* carbon (Fd-3m, No. 227), Ag_C center, charge +1, spin 1, about C3v symmetry: HSE summed spin population Σρ(Ag) 0.30 electrons, summed spin population Σρ(C) 1.70 electrons
* wurtzite zinc oxide (P6_3mc, No. 186), Li_i-Ag_Zn, charge +1, spin 1/2, about Cs symmetry: PBEsol on HSE06 geometries summed spin population Σρ(Ag) 0.28 electrons, summed spin population Σρ(Li) 0.00 electrons, summed spin population Σρ(O) 0.62 electrons, summed spin population Σρ(Zn) 0.11 electrons
* zinc-blende SiGe, Ag_Si center, an ordered alloy, charge -1, spin 1, about C3v symmetry: r2SCAN on HSE06 geometries (remark: the ground state is unsure) summed spin population Σρ(Ag) 0.28 electrons, summed spin population Σρ(Ge) 1.19 electrons, summed spin population Σρ(Si) 0.53 electrons
* alpha-alumina, Ag_Al center, charge 0, spin 1, about C3 symmetry: DD-PBE0 on HSE06 geometries summed spin population Σρ(Ag) 0.88 electrons, summed spin population Σρ(Al) -0.01 electrons, summed spin population Σρ(O) 1.14 electrons
* rutile (titanium dioxide), Ag_Ti center, charge -2, spin 1/2, about C2h symmetry: PBEsol on HSE06 geometries summed spin population Σρ(Ag) 0.41 electrons, summed spin population Σρ(O) 0.51 electrons, summed spin population Σρ(Ti) 0.08 electrons